Simulation summary

crystal, space group, system, method, remark, result
TiSi₂, "Fddd, No. 70", "Ir diffusion via vacancies, on the Ti sublattice, in a pair with one Ti vacancy, cell setting with a < b < c", PBEsol on r2SCAN geometries, not checked against measurements; an upper bound; activation energies built on it missed their lab check, "activation energy for migration in the [1-10] direction 4.26 eV; upper bound on the migration barrier for three-dimensional diffusion 4.39 eV; peak energy of the highest impurity–vacancy exchange step, measured from the most strongly bound impurity–vacancy pair 4.26 eV"
non-crystalline In–Ga–Zn oxide with [In]:[Ga]:[Zn] = 5:1:3, -, "In atom (neighbours O at 2.06, 2.13, 2.16 and 2.20 Å; H at 1.85 Å; nearest metal Zn at 3.10 Å; 1.85 Å from the defect) at an O vacancy holding one H (charge -1; as H on metal; the missing O was bonded to 4 In; nearest metals In at 1.8 Å, In at 1.9 Å, In at 2.1 Å, In at 2.8 Å and Ga at 3.7 Å)", HSE06 ΔSCF on r2SCAN geometries, "not checked against measurements; a learned potential made the glass; it may ionize in a larger cell; metals trap two of the electrons, and in HSE06 such forms are almost never as stable as charge +1; without the cell's charged background, about 0.2 eV higher per unit of positive charge", ΔBE(In 3d) relative to the In mean in the defect-free film -0.05 eV
aqueous [CuF3(H2O)3], -, "octahedral, triplet", B3LYP-D4/C-PCM with no outer waters, -, highest vibrational wavenumber in the harmonic approximation 3796 1/cm
clean Cu₂O(111) slab, -, "O atom (bonded to H and C; donating an H bond to O) of intact adsorbed acetic acid, coverage 0.81 × 10¹⁴ cm⁻²", r2SCAN ΔSCF on r2SCAN+rVV10 geometries, "not checked against measurements; another termination may be more stable; the surface is metastable, as it has a lower form; includes a rearrangement of the slab; less sure, as electrons probably drifted into a level that the hole pulls down", O 1s core-electron binding energy shift (ΔCEBE) relative to the O with bonded neighbours H and C in AcOH vapour -1.56 eV; core-hole screening contribution to the O 1s binding-energy shift relative to O bonded to H and C in gaseous AcOH -2.23 eV
β-Ga2O3, C2/m, "Hf on Ga's site next to a vacancy of Ga, on the Ga site with 4 O neighbours at a mean 1.84 Å and the Ga site with 4 O neighbours at a mean 1.84 Å, net spin 1 μB at charge +1 and 2 μB at charge 0, in a metastable form at charge +1", HISS, it has rearranged away from the named sites; one charge is never the lowest (negative U); may be a broken-symmetry spin state; its two charges lie on unlike sites; this method missed its lab check, E(+/0) - E_VBM 0.83 eV; E_CBM - E(+/0) 4.56 eV
cristobalite-like GeSe₂, "I-42d, No. 122", Li at the Ge position, HSE, this charge state isn't settled, "nearest-neighbour Li–Se distance, charge state +3 2.58 Å; off-center displacement of Li (charge state +3) 2.53 Å; nearest-neighbour Li–Se distance, charge state +1 2.55 Å; off-center displacement of Li (charge state +1) 2.14 Å; nearest-neighbour Li–Se distance, charge state 0 2.49 Å; off-center displacement of Li (charge state 0) 2.10 Å"
rutile (TiO₂), -, "Co at the Ti position, charge +1, spin 1, about C1 symmetry, nucleus: Co with 6 O at 1.81 to 1.92 Å, part of the defect, 1.81 Å from the atom with the most spin", HSE, "transition-metal guests' couplings missed their lab check; this charge is never the stable one; the orbital term is left out, and may be large", one-third of the trace of the ⁵⁹Co hyperfine tensor -64.2 MHz; ⁵⁹Co dipolar hyperfine term A_dip (A_∥ = A_iso + 2A_dip) -29.9 MHz
H₂O on CH₂CHCH₂-precovered Ir(111) (2.9 CH₂CHCH₂/nm²), -, lateral cell area: 1.03 nm², rev-vdW-DF2, this method missed its lab check on clean surfaces, energy of adsorption (negative = exothermic) -0.36 eV
amorphous In-Ga-O with In:Ga = 1:5, -, "O atom (bonded to 2 Ga; 2.84 Å from the defect) at an O vacancy holding two H (charge 0; as two H on metals; the missing O was bonded to 1 In and 2 Ga; nearest metals Ga at 1.6 Å, Ga at 2.1 Å, In at 2.4 Å, Ga at 3.2 Å and Ga at 3.6 Å)", LAK on r2SCAN geometries, such values missed their lab check; a learned potential made the glass, ¹⁷O QCC (C_Q) -4.50 MHz
surface-hydroxylated m-HfO₂(001) (7.6 OH_br/nm²), -, "O atom (bonded to 2 H, and to Hf of the surface; donating 2 H bonds to O) of intact adsorbed H2O, coverage 0.95 × 10¹⁴ cm⁻²", r2SCAN on r2SCAN+rVV10 geometries, -, "ground-state q_Bader(O) -1.33 e; Bader charge on O in the core-hole state, including the charge of the hole -1.04 e; core-hole-induced increase in the adsorbate's Bader electron count (overestimates CT) 0.20"
S in place of one Si atom 3.8 Å below the Co/Si-terminated CoSi2(110) surface, -, -, r2SCAN+rVV10 on rescaled rev-vdW-DF2 geometries, the same calculation in rev-vdW-DF2 missed its lab check on pure metals, "substitution energy of S for Si (S referenced to gas-phase H₂S minus H₂, Si to solid Si) 0.92 eV"
ordered In₀.₂₅Al₀.₇₅As, "P-43m, No. 215", "Mg at an interstitial site, ordered alloy, chemical potentials referenced to the elemental phases", HSE, a lower state may be missing; the guest may have taken a host atom's site; not checked against measurements, E_form at the VBM (q = 0) 2.37 eV
PbSe, "Fm-3m, No. 225", "(111) surface, slab thickness 17.8 Å, stepped termination, in-plane cell 4.37 Å × 7.57 Å", r²SCAN, may depend on the slab's thickness; on a k-mesh that may miss the band edges, computed electronic gap of the slab including its surface bands 0.85 eV
Si, "Fd-3m, No. 227", "hafnium replacing silicon at the Shockley partial of 90° character, Burgers vector 1/6⟨112⟩, line along ⟨110⟩, glide plane (111), core structure: glide set, with the single-period reconstruction, one defect per 15.4 Å of line", r²SCAN, not checked against measurements, (0/-1) transition level above the bulk valence band maximum for the defect at the dislocation core 0.52 eV
2H-WS₂, -, "Nb at the W position adjacent to H at an interstitial site, 2H polytype, at the measured lattice, charge 0, C2v symmetry, local vibrational mode: the 4th highest of 5, mostly of atoms other than the defect's H, in a phonon gap", r²SCAN, -, kinetic energy fraction of the mode localized on a Nb neighbor at 1.90 Å from the defect H 0.38; higher of the kinetic energy distribution (KED) fractions for the 2 tungsten atoms 1.83 Å from the defect's hydrogen 0.14; lesser of the fractional contributions to the mode kinetic energy from the 2 W neighbours 1.83 Å away from the H of the defect 0.13; squared amplitude of the normalized mass-weighted eigenvector on a nearby S atom (larger value of 2 such atoms) 0.08; mode kinetic energy fraction on the smaller contributor of 2 nearby S atoms 0.08
V_O near the a-Hf₀.₅Zr₀.₅O₂/a-SiO₂ interface, -, "within non-crystalline Hf₀.₅Zr₀.₅O₂, 0.3 Å from interface no. 1", HSE, one site in one model; shallow levels aren't counted; a lower structure may be missing, stable charge state q at E_F = E_V (amorphous Hf₀.₅Zr₀.₅O₂) 2 e; equilibrium charge state at E_F = E_C in a-Hf₀.₅Zr₀.₅O₂ 0.00 e
isolated W adatom on Au(111) under 1.5% biaxial tensile strain, -, -, r2SCAN+rVV10, "not checked against measurements; the adatom is metastable, as it's lower once it enters or rearranges the surface", "ΔE_hop, easy direction 0.092 eV"
c-BN, -, "Be at the B position adjacent to Be at the B position, lowest-energy configuration for each charge state", HSE, the spin is unsure; not checked against measurements, "E(0/-) - E_VBM 0.17 eV; dε(0/-1)/dP, referenced to the VBM 1 meV/GPa; pressure coefficient of E_C − ε(0/-1) 3 meV/GPa"
WSe₂ (monolayer), -, "one impact of a neutral 25 eV Kr atom, normal incidence (polar angle 0°), impact parameter 0.1 Å to the highest W atom and 1.84 Å and 1.87 Å to two top-layer Se atoms, slab temperature 0 K, depths below the host's topmost atom, negative above", r2SCAN molecular dynamics, "one trajectory, not a mean", potential energy change ΔV at 1.3 fs along the trajectory -0.03 eV; potential energy change ΔV at 9.8 fs along the trajectory 0.11 eV; potential energy change ΔV at 18.5 fs along the trajectory 1.06 eV; potential energy change ΔV at 27.5 fs along the trajectory 4.87 eV; potential energy change ΔV at 38 fs along the trajectory 13.12 eV; potential energy change ΔV at 40.7 fs along the trajectory 14.70 eV
NbSi₂, "P6₂22, No. 180", "Pd at the Nb position, rich limits from the elemental reference phases or the onset of spontaneous vacancy formation, neglecting secondary compound phases", PBEsol on r2SCAN geometries, not checked against measurements, heat of solution of bulk palladium at the Nb-rich limit 1.79 eV; heat of solution of bulk palladium at the Si-rich limit -0.19 eV
"wz-GaN:Zn,Sn with 8.33% Zn and 8.33% Sn as percentages of all cation sites", -, "cell relaxed to zero stress, single Ga₄₀Zn₄Sn₄N₄₈ SQS, all units switched together via the layered hexagonal phase", r2SCAN+rVV10, -, mean anion shift relative to the cation sublattice 1.277 Å; effective charge of an anion over its travel -2.98 e
TaN, "P-62m, No. 189", "Zn diffusion via vacancies, Ta-substitutional, in a pair with V_Ta, rich limits at Δμ_i = 0 or zero vacancy formation energy, whichever is reached first, without other compounds", optB86b-vdW on r2SCAN geometries, the same calculation in r2SCAN missed its lab check; may not be converged with the cell's size; diffusion in real samples may be far faster, "activation energy of diffusion with equilibrium vacancies, Ta-rich 6.92 eV; activation energy of diffusion with equilibrium vacancies, N-rich 4.24 eV"
single interstitial V atom in a-MoN, -, "relaxed from the largest voids, site-averaged", r²SCAN, this method missed its lab check; a learned potential made the glass; single hops understate the barrier to diffusion, "minimum single-hop barrier 1.22 eV; dissolution energy at the saddle point of the lowest-barrier hop, relative to bulk V 0.10 eV"
"one cesium atom on an unsupported 1T-TiS₂ monolayer with two sulfur vacancies, one on each side, at the closest possible distance", -, -, HSE06+rVV10 on r2SCAN+rVV10 geometries, the same calculation in r2SCAN+rVV10 missed its lab check; the empty opening is metastable, "E_ads at the most favorable site, referenced to the isolated atom, positive for binding 3.56 eV; saddle-point energy for passing through, measured from the free-atom limit -0.01 eV; energy at the most stable site relative to an adatom on the pristine sheet -0.16 eV; energy at the through-sheet saddle point with respect to an adatom on the defect-free sheet 3.39 eV"
non-crystalline In–Ga–Zn oxide with [In]:[Ga]:[Zn] = 3:1:1, -, "O atom (bonded to 1 In, 2 Ga and 1 Zn; to 1 In, 1 Ga and 1 Zn without the defect; 3.71 Å from the defect) at interstitial H (charge -1; as a hydroxyl; nearest metals Ga at 2.4 Å, In at 2.5 Å, In at 2.6 Å, Ga at 2.9 Å and In at 3.1 Å)", LAK on r2SCAN geometries, "such values missed their lab check; a learned potential made the glass; it may ionize in a larger cell; metals trap two of the electrons, and in HSE06 such forms are almost never as stable as charge +1; includes a lasting rearrangement of the glass", ¹⁷O QCC (C_Q) 2.60 MHz
"hydroxylated α-cristobalite SiO₂(101) (single silanols, 4.9 OH/nm²)", -, "band of the Si-O stretch of OH bonded to Si (mixed with the motion of the slab's own bonds; one mode per cell) at the reacting site before the step O-HfCl3* + H → O-HfCl2* + HCl (earlier: HfCl4 binds at O-H and loses Cl as HCl), A_cell = 1.6 nm²", r2SCAN+rVV10, such values missed their lab check in r2SCAN+rVV10, ω_harm 929 1/cm; ν̃_harm with H replaced by ²H 909 1/cm
RP Ca₄Hf₃O₁₀, -, "(001)-oriented film under +2% biaxial strain, space group P21/c, axes of the ideal Ruddlesden-Popper cell with a ≤ b", PBEsol on r2SCAN+rVV10 geometries, not checked against measurements; the Ruddlesden-Popper cell can't hold tilts that may lower it, average Born effective charge of Ca along the a axis 2.38 e; bb component of the Born effective charge tensor averaged over Ca sites 2.38 e; mean Z*_cc(Ca) 2.47 e; average Born effective charge of Hf along the a axis 5.54 e; bb component of the Born effective charge tensor averaged over Hf sites 5.54 e; mean Z*_cc(Hf) 5.25 e
Sb at the coincidence-site-lattice interface Cu(111)/bcc Ta(110), -, "one impurity atom per 0.78 nm², near-coincidence match of 14:10 surface cells, in-plane rotation 10.2°, misfit accommodated by straining the tantalum 3.1% and -2.7%", r²SCAN, "this method missed its lab check; an idealized interface, with no sites tried inside the Ta; the conductor would break within itself first", "Rice-Wang ΔW_sep per solute, solute retained on the cleaved Cu surface (< 0 embrittling) -1.28 eV; segregation-induced change in ideal work of fracture per unit area, solute ending up on the Cu fracture surface -0.26 J/m^2"
"the aqueous conversion of [Mg(C5H7O2)(OH)(H2O)3] (octahedral, singlet, ligand bound by 2 carbonyl O) to [Mg(C5H7O2)(OH)(H2O)] (tetrahedral, singlet, ligand bound by 2 carbonyl O)", -, "balanced by liquid water; ligand, in any protonation state: acetylacetonate", r2SCAN-D4/SMD//B3LYP-D4 with no outer waters, not checked against measurements, ΔG° at 25 °C 18.8 kJ/mol
Y₂O₃ with an amorphous structure, -, "reaction Y-O + H2 → Y-H + H-O of one molecule with one Y-O bond, lowest value found among bonds of this type", rev-vdW-DF2 on r2SCAN+rVV10 geometries, "barely checked against measurements; a learned potential made the glass; probably about 0.2 eV too low, to judge by coupled cluster on molecules; the search is unsure in glasses with a metal; the molecule may have easier ways to react", barrier height ΔE‡ relative to the infinitely separated molecule and glass 0.33 eV
"Ca-doped, O-deficient tetragonal Hf₀.₇₅Zr₀.₂₅O₂ (P42/nmc) with Ca on 6.25% of cation sites and compensating vacancies on 3.12% of O sites", -, "0 GPa, Hf₂₃Zr₇Ca₂O₆₂ quasirandom supercell, single configuration", r²SCAN, "not checked against measurements; the tetragonal cell is distorted, and is tetragonal only on average", shortest axis of the pseudocubic unit cell 5.108 Å; intermediate pseudocubic lattice parameter 5.108 Å; long-axis lattice parameter of the pseudocubic cell 5.155 Å
β-ZrF₄ (100) surface, -, "reaction Zr* + N2H4(g) → Zr(N2H4)* at a top Zr atom (originally bonded to 6 F), A = 1.54 nm² per surface cell", ωB97M-V//r2SCAN+rVV10, not checked against measurements; a state may be metastable, reaction energy of the ligand's uptake -1.94 eV